Computed values

PBEsol predicts that BiSbO4 [P21/c] (-1.5% biaxial strain in the (001) plane) has a calculated smallest direct gap of 1.395 eV.
MACE-MPA-0 (machine-learned potential) gives RuB2 [Pmmn] (+2.4% biaxial strain in the (001) plane) a lowest optical phonon at the zone centre (negative if imaginary) of 135.8 cm⁻¹.